| crystal | symmetry | system | theory | remark | ΔE_f [eV] |
|---|---|---|---|---|---|
| BaPt2As2 | I4/mmm | neutral platinum vacancy, 25-atom cell, from the pure elements | DFT-HSE06 | doubtful: it includes the strain energy of another functional's geometry | 1.15 |